First-principles data

1T-tin(IV) sulfide, neutral sulfur-on-tin antisite defect (S_Sn), 27-atom simulation cell, Sn-rich chemical potentials by SCAN (remark: doubtful: it includes the strain energy of another functional's geometry) => E_f 4.0 eV
LaScZn2 [P4/mmm, #123], (110) surface plane, 7.3-Å-thick slab by HSE12s => DOS near EF (about ±0.2 eV) 0.779 states/eV per atom
RhNiCu2 [C2/m, #12], (010) surface plane, 7.7-Å-thick slab by PBEsol => DOS near EF (about ±0.2 eV) 1.304 states/eV per atom, degree of spin polarisation around EF -29.20 %, maximum local spin moment 0.622 μ_B
HfZr4Zn3 [P4/mmm, #123], tantalum-on-zirconium substitution (Ta_Zr) (next to 4 Hf, 4 Zn and 4 Zr), site fraction 1/16 by optB88-vdW (remark: doubtful: the cell may not be fully relaxed) => DOS near EF (about ±0.4 eV) 0.849 states/eV per atom
CuMoO4-III [P-1], Al substituting for Cu, 1 in 4 by BEEF-vdW (remark: not the ground state) => calculated largest energy gap near the Fermi level 0.770 eV, calculated HOMO-LUMO gap 0.000 eV
ZrP2O6F2, sheet by HSE06 => calculated largest energy gap near the Fermi level 6.099 eV, calculated HOMO-LUMO gap 6.099 eV
ordered PuSe0.75S0.25 [Pm-3m, #221] by r2SCAN => volume 25 Å3/atom
TiVRu [I4mm, #107] by PBEsol => DOS near EF (about ±0.4 eV) 0.537 states/eV per atom
Ta2RuSi2 [C2/m, #12], germanium-on-silicon substitution (Ge_Si), site fraction 1/12 by HSE06 => calculated HOMO-LUMO gap 0.031 eV
Fe3Ni4Ga [I4/mmm, #139], (100) surface plane, 5.3-Å-thick slab by r2SCAN => DOS near EF (about ±0.2 eV) 0.747 states/eV per atom, degree of spin polarisation around EF -60.82 %, maximum local spin moment 3.245 μ_B
HfZrMoRh [F-43m, #216], silver-on-rhodium substitution (Ag_Rh), site fraction 1/8 by LDA => DOS near EF (about ±0.4 eV) 0.796 states/eV per atom
LaPtAuSi2 [P4/nmm, #129] by PET-OMat-S (machine-learned potential) => lowest zone-center optical phonon frequency (negative if imaginary) 59.84 cm⁻¹
TaMn4Al3 [P4/mmm, #123], (110) surface plane, 6.3-Å-thick slab by r²SCAN+rVV10 => maximum local spin moment 3.856 μ_B
MgTi3O6 [R-3, #148], (11-20) surface plane, 7.7-Å-thick slab by PBEsol (remark: doubtful: the gap is so narrow that the bands may be crossed or inverted) => calculated band gap Eg 0.1 eV
Hf2TiNbN4 [R3m, #160], (11-20) surface plane, 4.7-Å-thick slab by r2SCAN => electron work function 3.4 eV
YScGa [P4/nmm, #129], zirconium-on-yttrium substitution (Zr_Y), site fraction 1/8 by PBEsol => lattice parameter a 4.208 angstrom, unit-cell parameter c 7.718 angstrom, average nearest-neighbor distance at the 13-coordinate dopant site 3.323 angstrom, relative change in volume per atom -1.939 %